Formula & Symmetry & Functional & Static dielectric constant \\
\hline
ScAsO₄ & I4₁/a & r2SCAN meta-GGA & 14.9 \\